DFT results

1. triclinic Ge$_{4}$K$_{2}$Rb$_{5}$SrZn$_{4}$ (space group P1, no. 1), close dopant pair: r2SCAN meta-GGA shortest Sr–Sr distance 4.059 angstrom
2. triclinic Ag$_{4}$As$_{4}$K$_{5}$Na$_{2}$Sr (space group P1, no. 1), mid pair: r2SCAN meta-GGA shortest Sr–Sr distance 4.748 angstrom